DFT results

Q: What does PBE0-D3(BJ) give for the gas-phase reaction YCp3(PMe3) → YCp3 + PMe3?
A: The Y-P distance to the leaving ligand in the reactant is 2.888 Å, the total Wiberg-Mayer bond order to the leaving ligand is 0.47, the relaxed force constant of the bond that breaks is 66 N/m, the Bader charge on the leaving ligand in the reactant is 0.07 e and the electronic dissociation energy to unrelaxed fragments is 114 kJ/mol.